At the LDA level, Ti5Fe (No. 65) (remark: doubtful: it includes the strain energy of another functional's geometry) shows an energy of formation of -0.13 eV/atom.